{"formula": "InGaZnO4 in the amorphous state", "case": "O atom (bonded to 1 Ga and 2 Zn; 3.44 Å from the defect) at an O vacancy (charge 0; the missing O was bonded to 1 Ga and 2 Zn; nearest metals Zn at 1.8 Å, Zn at 2.4 Å, Ga at 3.5 Å, Zn at 3.6 Å and Zn at 3.6 Å)", "xc": "HSE06 on r2SCAN geometries", "remark": "such values missed their lab check; a learned potential made the glass; it may ionize in a larger cell; includes a lasting rearrangement of the glass", "¹⁷O C_Q [MHz]": 3.09}